Simulation summary

[GGA-PBEsol] asymmetric 52.2° Σ75 CSL boundary (3 -4 0)/(2 -11 10) decorated with hydrogen in NiAl (structure type CsCl), most stable arrangement found, 3.25 solute atoms per nm² (remark: not checked against measurements): avg. per-solute segregation energy (ref. ground-state site in bulk NiAl, negative = attractive) = -0.59 eV